r2SCAN + T-matrix predicts that interstitial Si in zinc-blende BP [F-43m] (neutral) (remark: not checked against measurements) has a ν$_{res}$, lowest resonant scattering frequency of phonons, sharp or broad, from phase shifts of 4.7 THz.
r²SCAN predicts that BAs [F-43m] (in compression along [111], other stresses relaxed) has a ρv² of the softest acoustic phonon as q → 0 (compressive strain ε = 22%) of 13.5 GPa.
rev-vdW-DF2 gives Cs adatom on free-standing monolayer 2H-MoS$_2$ (remark: depends on the cell's size; not checked against measurements) an E$_{form}$ (neutral, bcc Cs reference) of -1.26 eV.
r²SCAN predicts that the hydrogen interstitial (H_i) in the vicinity of the interface between HfO$_2$/SiO$_2$ and Si$_{0.75}$Ge$_{0.25}$(001) coherently strained to silicon (0.6 Å into the Si0.75Ge0.25 from interface 1, the upper (001) face of Si0.75Ge0.25 against SiO2, bonded to 2 Si at charge +1, bonded to 1 Si at charge -1) (remark: one site in one model; a metastable level in HSE06; its rebonding leaves an atom further out short of a bond; the same calculation in HSE06 missed its lab check) has a Fermi level position above the Si$_{0.75}$Ge$_{0.25}$ VBM where the stable charge state changes between 0 and -1 of 0.07 eV.
r²SCAN predicts that an O atom (bonded to 1 In and 2 Ga at 1.82 to 2.05 Å) in amorphous In-Ga-O with In:Ga = 1:5 (defect-free, quenched sample 5) (remark: such values missed their lab check; a learned potential made the glass; the sign means little, as η is near 1) has a ¹⁷O quadrupolar coupling constant C_Q of 4.79 MHz and an EFG asymmetry parameter η of 1.
optB88-vdW//rev-vdW-DF2 predicts that Mo((CH3)3CN)2(CH3NCH2)(N(CH3)2) adsorbed on Mo/Si-terminated tetragonal MoSi2(110) (remark: the same calculation in rev-vdW-DF2 missed its lab check) has a formation energy relative to Mo(s), CH$_4$(g), NH$_3$(g) and H$_2$(g) of 7.23 eV.
r2SCAN+rVV10 predicts that a neutral N atom on Si's site in clean Si(001)-2×1, strained by +1.5% in its plane (2.44 nm² cell) has a mean N–host bond distance at a ninth-layer site of 1.85 Å.
r²SCAN gives Cr at the coincidence interface of Cu(111) with Ta-terminated WC-type TaN(0001) (one solute atom per 0.66 nm², matched at 4:3 surface cells, rotated by 30°, TaN strained by -0.6% and -0.6%) (remark: not checked against measurements; an idealized interface, with no sites tried inside the TaN; the host has moments that may be an artifact; the conductor would break within itself first) a ΔE$_{seg}$ (free surface) for a solute moving from a bulk Cu substitutional site onto the TaN fracture surface, negative if bound of -0.44 eV.